First-principles data

Formula & Space group & Case & Method & Result \\
\hline
CdSnSe₂ & P6₃mc & - & r2SCAN+rVV10 & density 5.541 g/cm³; mean distance to the nearest neighbour 2.690 Å; lattice constant a 4.154 Å; lattice constant c 15.61 Å; mean distance from the Cd site to its 4 nearest neighbours 2.641 Å \\
Ca₂RbCsAs₂ & P4mm & - & r2SCAN & volume 36.2 Å³/atom \\
β-MoSi₂ & P6₂22 & +5.4% shear, axes [1-100] and [0001] & HSE06 & theoretical band gap 0.44 eV \\
TaLuSe₄ & C2/c & - & r2SCAN & highest zone-centre vibration of the computed cell 269.7 cm⁻¹ \\